Calculated properties

r2SCAN meta-GGA predicts that Ru (ruthenium metal) (#225) (tensile loading in the [210] direction, uniaxial stress state) (remark: past the first instability in r2SCAN) has a stiffness of the softest long-wavelength acoustic mode at a tensile strain of 7.5% of 115.0 GPa, a stiffness of the softest long-wavelength acoustic mode at a tensile strain of 10% of 99.2 GPa and a stiffness of the softest long-wavelength acoustic mode at a tensile strain of 15% of 31.3 GPa.
r2SCAN meta-GGA predicts that ZrC (zirconium monocarbide) (#225) (tensile loading in the [100] direction, uniaxial stress state) has a stiffness of the softest long-wavelength acoustic mode at a tensile strain of 5% of 132.9 GPa and a stiffness of the softest long-wavelength acoustic mode at a tensile strain of 7.5% of 109.7 GPa.
GGA-PBEsol predicts that Co (cobalt) (#225) (sheared along [-1-12] on (111), cell otherwise free to relax) (remark: past the first instability in PBEsol) has a stiffness of the softest long-wavelength acoustic mode at a shear strain of 17.5% of -3.5 GPa and a stiffness of the softest long-wavelength acoustic mode at a shear strain of 21% of -18.8 GPa.
r2SCAN meta-GGA gives Ni2Si (dinickel silicide) (#62) (structure type Co2Si, b < a < c, shear plane (101), shear direction [010], all other σ_ij = 0) a stiffness of the softest long-wavelength acoustic mode at a shear strain of 17.5% of 2.4 GPa.
r2SCAN meta-GGA predicts that MgAl2O4 (Fd-3m) (spinel structure, in tension along [111], other stresses relaxed) has a stiffness of the softest long-wavelength acoustic mode at a tensile strain of 17.5% of 10.3 GPa.
r2SCAN meta-GGA gives GeTe (germanium monotelluride) (#160) (polar rhombohedral, shear system (01-1-1)[10-11], other five stress components relaxed) a stiffness of the softest long-wavelength acoustic mode at a shear strain of 3.9% of 3.6 GPa.
r2SCAN meta-GGA gives Al3Sc (scandium trialuminide) (#221) (Cu3Au-type structure, (100) biaxial tension, in-plane strains equal, out-of-plane direction relaxed) (remark: past the first instability in r2SCAN) an effective elastic constant of the slowest sound wave at a biaxial strain of 10% of -22.6 GPa.
r2SCAN meta-GGA predicts that HfO2 (hafnium dioxide) (#29) (polar orthorhombic cell, lattice parameters b < c < a, shear along [001] on (110), other stresses fully relaxed) has a stiffness of the softest long-wavelength acoustic mode at a shear strain of 8.8% of 2.7 GPa.
r2SCAN meta-GGA predicts that ZnO (zinc(II) oxide) (#186) (wurtzite, uniaxial compression along [2-1-10], all other stress components relaxed) has a minimum Christoffel stiffness over all directions and polarizations (12% strain in compression) of 5.6 GPa.
r2SCAN meta-GGA predicts that PtAl2 (Fm-3m) (fluorite-type structure, in compression along [100], other stresses relaxed) has a minimum Christoffel stiffness over all directions and polarizations (8% strain in compression) of 18.1 GPa and a minimum Christoffel stiffness over all directions and polarizations (10% strain in compression) of 0.8 GPa.
r2SCAN meta-GGA predicts that Ge3N4 (germanium(IV) nitride) (#176) (β-Si3N4-type phase, tensile loading in the [0001] direction, all other stresses zero) has a stiffness of the softest long-wavelength acoustic mode at a tensile strain of 17.5% of 27.0 GPa.
r2SCAN meta-GGA predicts that Ti2AlC (P63/mmc) (MAX-phase structure, in shear on (0001) along [2-1-10], other stresses relaxed) has a stiffness of the softest long-wavelength acoustic mode at a shear strain of 12.2% of 32.2 GPa.